Simulation summary

Crystal & Case & Theory & Remark & Electron affinity χ [eV] \\
\hline
S4 Sn1 Ti1 & free-standing 2D crystal, +2.4% equibiaxial in-plane strain & r²SCAN & - & 6.44 \\
Ge5 Pb3 S3 Se5 & free-standing 2D crystal & PBE & doubtful & 4.22 \\
zinc selenide (ZnSe) & free-standing 2D crystal & PBE & - & 4.81 \\
MgSn2O3 & sheet, +4% uniaxial strain along a shortest lattice vector & HSE06@PBE & - & 2.28 \\
Bi2 Ge1 Te4 & free-standing 2D crystal & HSE06 & doubtful & 4.65 \\
chromium sulfide bromide (CrSBr) & free-standing 2D crystal, +2.4% in-plane uniaxial strain perpendicular to the shortest lattice vector & WC & - & 5.61 \\
boron nitride (BN) & free-standing 2D crystal & SCAN & - & 0.83 \\
Ge2SeTe & sheet, +2% uniaxial strain in its plane, at right angles to a shortest lattice vector & r²SCAN+rVV10 & - & 3.65 \\
germanium selenide (GeSe) & free-standing 2D crystal & LDA & doubtful & 3.72 \\
tungsten ditelluride (WTe2) & free-standing 2D crystal & PBEsol & - & 3.55 \\
Br6 Cd1 Sn1 & free-standing 2D crystal, using the ZnSnBr6 cell parameters & HSE06 & - & 4.92 \\
molybdenum dioxide (MoO2) & free-standing 2D crystal, +1% equibiaxial in-plane strain & PBE & - & 5.83 \\
lead tetrafluoride (PbF4) & free-standing 2D crystal & LDA & - & 7.91 \\
Br6 Cd1 Ni2 & free-standing 2D crystal, -2% in-plane uniaxial strain perpendicular to the shortest lattice vector & PBEsol & - & 5.22 \\
GeBi2S2Te2 & sheet & PBEsol & doubtful & 4.85 \\
Bi1 S1 Sc1 Te2 & free-standing 2D crystal, +3% equibiaxial in-plane strain & PBEsol & doubtful & 5.23 \\